First-principles data

formula & symmetry & system & functional & remark & result \\
\hline
PdNi2Zn3 & - & (110) film, about 8 Å thick, with Mn for the outermost Ni & r²SCAN & - & spin polarisation near the Fermi level -15.19 %; largest spin moment on one atom 4.098 μB \\
FePtCu2 & I-4m2 & (100) surface, 3.7 Å film & GGA-PBEsol & doubtful & spin polarisation near the Fermi level -56.31 % \\
(100)-oriented MoCr$_3$Rh$_4$ surface & I4/mmm, #139 & 7.5 Å thick film & GGA-PBEsol & not the ground state; doubtful: the run may have ended in a false, metastable or unconverged electronic or spin state & spin polarisation near the Fermi level 2.88 % \\
Ru$_2$CoAl$_3$ & I4/mmm, #139 & Fe substitutional on Co (Fe$_{Co}$), 25% Fe substitution & HSE & - & spin polarisation near the Fermi level -15.45 %; net spin moment of the cell 5.541 μB; largest spin moment on one atom 3.209 μB \\
MnPd$_3$Au$_2$Ni$_6$ & Pmm2, #25 & - & GGA-PBEsol & - & spin polarisation near the Fermi level -39.33 % \\
Co$_3$Ni$_2$Cu$_5$ & P3m1, #156 & Pd substitutional on Cu (Pd$_{Cu}$) (site 2 of 5), 5% Pd substitution & GGA-PBEsol & doubtful: differences from other cells or methods may come from unequal k-meshes, smearings or other settings & spin polarisation near the Fermi level -50.32 %; net spin moment of the cell 23.93 μB \\
AuCr$_4$GaS$_8$ & F$\bar{4}$3m, #216 & Zn substitutional on Au (Zn$_{Au}$), 1 in every 4 substituted & r²SCAN & not the ground state; doubtful & spin polarisation near the Fermi level 30.26 % \\
TlFeS$_2$ & C2/m, #12 & neutral Fe vacancy defect (Vac$_{Fe}$), cell size N$_{atoms}$ = 32 & r2SCAN+rVV10 & - & spin polarisation near the Fermi level 87.27 %; net spin moment of the cell 20 μB; largest spin moment on one atom 2.927 μB \\
(010)-oriented CoCu$_7$ surface & P2$_1$/m, #11 & 5.0 Å thick film & GGA-PBEsol & doubtful & spin polarisation near the Fermi level -37.26 % \\
PtNi$_2$Cu$_3$ & Cm, #8 & neutral Pt on the Cu site (Pt$_{Cu}$) (site 3 of 3), cell size N$_{atoms}$ = 36 & r²SCAN & doubtful & spin polarisation near the Fermi level -47.04 % \\
PtNiCu$_2$ & I4/mmm, #139 & Co substitutional on Ni (Co$_{Ni}$), 1 in every 8 substituted & BEEF-vdW & doubtful & spin polarisation near the Fermi level -16.47 %; net spin moment of the cell 3.287 μB \\
Ba3ScTi2O9 & P-3m1 & - & r²SCAN & doubtful & spin polarisation near the Fermi level -41.51 % \\
(100)-oriented HoAu$_2$ surface & I4/mmm, #139 & 3.7 Å thick film & GGA-PBEsol & - & spin polarisation near the Fermi level -76.50 %; largest spin moment on one atom 3.482 μB \\
SnMoO$_4$ & I4$_1$md, #109 & W substitutional on Mo (W$_{Mo}$), 1 in every 4 substituted & r2SCAN+D3(BJ) & not the ground state & spin polarisation near the Fermi level 94.71 %; net spin moment of the cell 8 μB; largest spin moment on one atom 1.620 μB \\
CaCo4In6 & I-42m & (001) surface, 9.5 Å film & GGA-PBEsol & doubtful & spin polarisation near the Fermi level -37.28 % \\
(10$\bar{1}$1)-oriented Zr$_6$Mn$_7$ surface & R$\bar{3}$m, #166 & 8.4 Å thick film & HSE & - & spin polarisation near the Fermi level -23.09 %; largest spin moment on one atom 3.752 μB \\
Ti$_2$RhNiSb$_2$ & R3m, #160 & P substitutional on Sb (P$_{Sb}$) (next to 3 Ni, 1 Rh and 6 Ti), 1 in every 8 substituted & r2SCAN+rVV10 & - & spin polarisation near the Fermi level 27.80 %; net spin moment of the cell 3.046 μB; largest spin moment on one atom 1.232 μB \\
RuI$_3$ & P6$_3$/mcm, #193 & Fe substitutional on Ru (Fe$_{Ru}$), 1 in every 6 substituted & r2SCAN+rVV10 & - & spin polarisation near the Fermi level 19.12 %; net spin moment of the cell 2.026 μB; largest spin moment on one atom 3.743 μB \\
L12 MnPt3 & Pm-3m & Bi substituting for Mn, 1 in 8 & LDA & - & spin polarisation near the Fermi level 33.96 %; net spin moment of the cell 29.51 μB; largest spin moment on one atom 3.596 μB \\
MnNi2 & I41/amd & (001) surface, 5.4 Å film & HSEsol & doubtful & spin polarisation near the Fermi level -15.85 % \\
Cs2PbCrCl6 & I4/m & Ag substituting for Pb, 1 in 4 & HSE & - & spin polarisation near the Fermi level 100 %; net spin moment of the cell 15 μB; largest spin moment on one atom 3.492 μB \\
Ba$_3$Hf$_2$VO$_9$ & P$\bar{3}$m1, #164 & neutral O vacancy defect (Va$_{O}$) (next to 2 Hf), cell size N$_{atoms}$ = 30 & SOGGA & - & spin polarisation near the Fermi level 76.89 %; net spin moment of the cell 2.962 μB; largest spin moment on one atom 1.435 μB \\
Ti$_2$In$_5$ & - & (100)-oriented film, approx. thickness 10 Å, Cd instead of the outermost In & HSE12s & - & spin polarisation near the Fermi level -9.43 %; largest spin moment on one atom 1.670 μB \\
(101)-oriented CrRu$_5$Si$_4$ surface & P4/mmm, #123 & 8.5 Å thick film & GGA-PBEsol & not the ground state; doubtful & spin polarisation near the Fermi level 10.56 % \\
CsVS2 & C2/c & - & GGA-PBEsol & doubtful & spin polarisation near the Fermi level -54.53 % \\
(110)-oriented L21 FeCo$_2$Ga surface & - & 8.0 Å thick film & rev-vdW-DF2 & doubtful & spin polarisation near the Fermi level -23.27 % \\
(110)-oriented Y$_3$Co$_2$Ni surface & P4/mmm, #123 & 4.7 Å thick film & r²SCAN & - & spin polarisation near the Fermi level 3.00 %; largest spin moment on one atom 1.470 μB \\
DyAl$_3$ & - & (111)-oriented film, approx. thickness 7 Å, Li instead of the outermost Dy & GGA-PBEsol & doubtful & spin polarisation near the Fermi level -57.21 % \\
W$_3$VS$_7$Se & P3m1, #156 & Sb substitutional on Se (Sb$_{Se}$), 1 in every 4 substituted & r²SCAN & doubtful: the run may have ended in a false, metastable or unconverged electronic or spin state & spin polarisation near the Fermi level -29.59 %; net spin moment of the cell 4.408 μB \\
EuHg$_3$ & - & (0001)-oriented film, approx. thickness 8 Å, Y instead of the outermost Eu & GGA-PBEsol & - & spin polarisation near the Fermi level 9.90 %; largest spin moment on one atom 6.904 μB \\
MnAu$_{12}$Ag$_3$ & P4/mmm, #123 & - & LDA & - & spin polarisation near the Fermi level -13.98 %; largest spin moment on one atom 4.098 μB \\
Sr$_2$Ni$_3$ & - & (100)-oriented film, approx. thickness 8 Å, Ca instead of the outermost Sr & r²SCAN & - & spin polarisation near the Fermi level -46.54 %; largest spin moment on one atom 0.661 μB \\